Computed values

Calculations on a (110)-oriented intermetallic ScAgCuIn surface (F-43m, #216) (11.5 Å film) with DFT-PBEsol yield an E_vac − E_F of 4.18 eV.

Calculations on a (11-20)-oriented intermetallic AuCu5Sn6 surface (P-31m, #162) (7.2 Å film) with DFT-r2SCAN yield an E_vac − E_F of 4.34 eV.

Calculations on a (0001)-oriented intermetallic Ag3ZnIn3 surface (P63/mmc, #194) (6.7 Å film) with DFT-HSE06 yield an E_vac − E_F of 4.10 eV.

With GAM, we obtain for a (110)-oriented zircon-type TmVO4 surface (5.0 Å film) an E_vac − E_F of 7.03 eV.

Calculations on a (110)-oriented intermetallic RhSn2 surface (Fm-3m, #225) (11.2 Å film) with DFT-PBEsol yield an E_vac − E_F of 4.53 eV.

With MS1, we obtain for the (010) surface of ScAsTe (Pnma) (5.8 Å film) an E_vac − E_F of 4.56 eV.

With DFT-r2SCAN, we obtain for a (111)-oriented surface of Nb2Ru6B (niobium ruthenium boride) (Fm-3m, #225) (18.2 Å film) an E_vac − E_F of 4.95 eV.

With BLYP, we obtain for a (001)-oriented surface of VB3 (vanadium boride) (C2/m, #12) (5.5 Å film) an E_vac − E_F of 4.08 eV.

With DFT-PBEsol, we obtain for a (100) slab of intermetallic YNi2Zn4 (about 10 Å thick (on the ordered crystal's own axes), with Mg for the outermost Zn) an E_vac − E_F of 3.66 eV.

With DFT (LDA), we obtain for a (100)-oriented intermetallic Pt5Cu4 surface (I4/mmm, #139) (8.1 Å film) an E_vac − E_F of 5.21 eV.

Calculations on a (100) slab of intermetallic HfZrZn4 (about 8 Å thick ({11-20} on the underlying hexagonal axes), with Hg for the outermost Zn) with DFT-PBEsol yield an E_vac − E_F of 4.92 eV.

With DFT (LDA), we obtain for a (001)-oriented intermetallic FeCo4Ni7 surface (P-1, #2) (6.0 Å film) an E_vac − E_F of 5.24 eV.

With DFT (LDA), we obtain for a (010)-oriented intermetallic ScZr4In surface (Cmmm, #65) (14.1 Å film) an E_vac − E_F of 3.49 eV.

Calculations on the (100) surface of Ce2Pd2In (P4/mbm) (3.8 Å film) with DFT-PBEsol yield an E_vac − E_F of 2.72 eV.

With r2SCAN+SOC, we obtain for a (001)-oriented surface of YZrGe (yttrium zirconium germanide) (I4/mmm, #139) (7.9 Å film) an E_vac − E_F of 2.74 eV.

With DFT (LDA), we obtain for a (100)-oriented surface of Sr2NbO4 (strontium niobium oxide) (I4/mmm, #139) (10.0 Å film) an E_vac − E_F of 2.29 eV.